Simulation summary

| compound | case | functional | remark | result |
|---|---|---|---|---|
| substrate-free HfO2 film 8 cation layers thick, cut parallel to the (110) plane of the monoclinic P21/c crystal | HF uptake: 3 per 38 Å² per face | one-shot HSE06 on r2SCAN+rVV10 orbitals and geometries | this method missed its lab check; sensitive to the arrangement of H; the k-mesh can miss a band edge | ionisation energy (from the bulk band edge, mean of both faces) 8.75 eV |
| freestanding ZrO2 thin film with (111) surfaces and 5 cation layers derived from the cubic P-43m structure | at -1.5% biaxial strain, bare, held to its symmetry | r2SCAN+rVV10 | the same calculation in HSE06 missed its lab check; keeps its phase only while its symmetry is held; the k-mesh can miss a band edge | ionisation energy (from the bulk band edge, polarization's positive face) 7.68 eV; ionisation energy (from the bulk band edge, polarization's negative face) 7.76 eV |
| substrate-free Hf0.5Zr0.5O2 film 2 cation layers thick, cut parallel to the (110) plane of the tetragonal P42/nmc crystal | hkl relative to a 3.6 Å × 3.6 Å × 5.2 Å cell, alternating Hf and Zr cation planes, each surface covered with 2 H2O per 26 Å² cell | HSE06 on r2SCAN+rVV10 geometries | this method missed its lab check; sensitive to the arrangement of H; the k-mesh can miss a band edge | ionisation energy (from the bulk band edge, mean of both faces) 6.59 eV |
| a free-standing (110) film of 4 cation layers cut from rutile (P42/mnm) TiO2 | bare | r2SCAN+rVV10 | not checked against measurements; the k-mesh can miss a band edge | ionisation energy (mean of both faces) 7.71 eV; electron affinity (mean of both faces) 5.24 eV; calculated band gap (counting any surface states) 2.47 eV |
| isolated ZnO(11-20) slab of 5 cation planes built from the P6_3mc wurtzite phase | clean slab | one-shot HSE06 on r2SCAN+rVV10 orbitals and geometries | this method missed its lab check; the k-mesh can miss a band edge | ionisation energy (from the bulk band edge, mean of both faces) 7.37 eV |
| 6-cation-layer free-standing (001) slab of C2/m θ-Al2O3 | indexed on a 11.8 × 2.9 × 5.6 Å cell, 2×1 cell, with 2 × (O replaced by NH) on each face per 34 Å² cell | r2SCAN+rVV10 | the same calculation in HSE06 missed its lab check; sensitive to the arrangement of H; the k-mesh can miss a band edge | ionisation energy (from the bulk band edge, mean of both faces) 6.88 eV |
| isolated GaN(11-20) slab of 7 cation planes built from the P6_3mc wurtzite phase | clean slab | r2SCAN+rVV10 | not checked against measurements; the k-mesh can miss a band edge | ionisation energy (mean of both faces) 6.10 eV; electron affinity (mean of both faces) 3.96 eV; calculated band gap (counting any surface states) 2.14 eV |